DFT results

rev-vdW-DF2 run on decomposition of SiClI* into SiI* and Cl* over Ni/Si-terminated NiSi(010) (lattice constants ordered b < a < c) finished: Cl-Si bond length in the transition state (breaking bond) = 2.71 Å, transition-state imaginary-mode wavenumber with immobile slab atoms, sign dropped = 163 cm-1, net adsorbate charge at the transition state from Bader analysis = -0.42 e, ZPE correction to the forward barrier = -0.02 eV